DFT results

Q: What does r2SCAN+rVV10 give for ScTa₂S₆ (space group P3̄1m)?
A: The formation energy is -1.41 eV atom⁻¹.

Task: estimate the r2SCAN result for Cu₇₃Si₂₃ (space group P6̄m2) (spin-restricted).
Answer: formation energy -0.05 eV atom⁻¹

Q: What does r2SCAN+rVV10 give for La₆MoO₁₂ (space group R3̄)?
A: The formation energy is -3.48 eV atom⁻¹.

Task: estimate the r2SCAN result for Sc₃Hf₂Si₄ (space group P4₁2₁2).
Answer: degree of elongation of the equilibrium particle shape 1.01, particle flatness (Wulff model) 1, fraction of the Wulff shape covered by the predominant {hkl} family 25 %, surface energy weighted by Wulff facet area fractions 1.70 J/m^2, formation energy E_f of 5 nm NPs -0.582 eV atom⁻¹ and Wadell sphericity of the Wulff polyhedron 0.96

Task: estimate the r2SCANh result for Cd₇Be₈SnO₁₆ (space group I4̄).
Answer: calculated E_gap 1.23 eV

Q: What does r2SCAN+rVV10 give for the (211) surface of Nb₃W (space group Fm3̄m)?
A: The surface formation energy is 3.15 J/m^2.

Q: What does r2SCAN give for hexagonal FeGe?
A: The crystallographic density D_x is 7.29 g cm⁻³, the atomization energy per atom is 4.26 eV atom⁻¹ and the DOS at the Fermi level is 0.631 per eV per atom.

Task: estimate the r2SCAN+U result for KGdW2O8 (space group C2/c).
Answer: volume 13.4 Å3/atom

Task: estimate the evGW0 from r2SCAN result for Li₂CaSiO₄ (space group I4̄2m).
Answer: minimum direct band gap (evGW0) 9.46 eV

Task: estimate the HSE06 result for Sr₃Nd₄O₉ (space group Cc) (remark: without spin-orbit coupling).
Answer: N_v*K* (electrons, HSE06) 1.2, HSE06 conduction-band effective mass in the light-mass direction 1.28 m0, HSE06 electron effective mass along the heaviest direction 2.31 m0, min[E_CB2(k) − E_CB1(k)] for k near the CBM (HSE06) 0.04 eV, assured N_v*K* for electrons (HSE06) 1.2 and assured electron density-of-states effective mass (HSE06) 1.95 m0

Q: What does HSE06 give for HfSeS (space group P3m1)?
A: The calculated min. direct gap is 2.46 eV.

Task: estimate the r2SCAN result for the (101) surface of WGe2 (space group I4/mmm).
Answer: surface formation energy 1.52 J/m^2

Q: What does r2SCAN give for Zr2Co21B6 (space group Fm-3m)?
A: The net magnetization is 0.95 μB per atom.

Q: What does r2SCAN give for Ag4Cu8PtP3S16 (space group P1)?
A: The volume is 18.7 Å3/atom.

Task: estimate the rev-vdW-DF2 result for ScHBr₂ (space group P6₃/mmc).
Answer: crystallographic density D_x 4.45 g cm⁻³ and formation energy with respect to competing phases -17 meV/atom

Task: estimate the RPBE result for the (110) surface of PrCu₃Ga₂ (space group Cmmm).
Answer: RPBE adsorption energy of N -0.49 eV

Task: estimate the r2SCAN result for Rh₂MnGa (space group Fm3̄m).
Answer: degree of current spin polarization (negative when minority-spin dominated) 0.00 %, minimum plasma frequency over all directions 3.60 eV, highest Drude plasma frequency along any direction 3.60 eV, ρλ product 19.2 10⁻¹⁶ Ω m², ρ_0λ along the optimal transport axis 19.2 10⁻¹⁶ Ω m² and resistivity–mean free path product along the least favorable axis 19.2 10⁻¹⁶ Ω m²

Task: estimate the r2SCAN result for Y₂B₃C₂ (space group Cmmm).
Answer: shear modulus μ 63 GPa and Young's modulus 166 GPa

Q: What does r2SCAN give for BaZrTeO₆ (space group P3̄1c)?
A: The bulk modulus B_0 is 89 GPa.

Q: What does r2SCAN+D4 give for Ac4Ir2Cl (space group R-3m)?
A: The E_exf per unit area is 60.0 meV/Å² and the exfoliation energy without dispersion correction is 31.84 meV/Å².

Q: What does r2SCAN+rVV10 give for TmCuSe2 (space group P3m1)?
A: The formation energy is -1.41 eV atom⁻¹.

Q: What does r2SCAN give for MnCu₅ (space group C2/m)?
A: The maximum local magnetic moment is 3.83 μ_B, the magnetisation μ_0M is 0.67 T, the magnitude of the spin polarization at the Fermi level is 23 % and the FM stabilisation energy against the most favourable competing order is 27 meV per magnetic atom.

Task: estimate the r2SCAN+rVV10 result for CsGdZnTe₃ (space group Cmcm).
Answer: m_e* 0.80 m0

Q: What does r2SCAN+rVV10 give for the (001) surface of AlTaO₄ (space group C2/m)?
A: The IP is 7.18 eV.

Task: estimate the r2SCAN+rVV10 result for ordered Ba₀.₅Ca₀.₅Te (space group R3̄m).
Answer: shear modulus μ 22 GPa and Young's modulus 54 GPa

Task: estimate the r2SCAN result for the (331) surface of luzonite Ga3AlAs4 (space group P-43m) (remark: may be polar).
Answer: surface formation energy 0.96 J/m^2

Task: estimate the r2SCAN result for BaCdO2 (space group Pnma).
Answer: crystallographic density D_x 6.91 g cm⁻³, formation energy with respect to competing phases -22 meV/atom and atomization energy per atom 4.25 eV atom⁻¹

Q: What does r2SCAN give for HfV₃C (space group Pnma)?
A: The shear modulus μ is 109 GPa and the Young's modulus is 277 GPa.

Task: estimate the HSE06, as a correction to r2SCAN+rVV10 result for the (010) surface of Li₂SnSe₃ (space group Cc) (remark: a learned potential puts a cut that couldn't be used 0.06 J/m² lower).
Answer: ionization energy of the lowest-energy surface (HSE06) 6.12 eV and electron affinity χ calculated with HSE06 3.80 eV

Q: What does r2SCAN give for the neutral Cu vacancy (VCu) in β-BaCu₂S₂?
A: The change in net magnetic moment per vacancy is 0.00 μ_B.

Q: What does r2SCAN give for the (100) surface of NaCu₇P₈N₁₆ (space group I4̄)?
A: The work function Φ is 5.06 eV.

Q: What does r2SCAN give for NaSr3NbO6 (space group R-3c)?
A: The net magnetization is 0.00 μB per atom.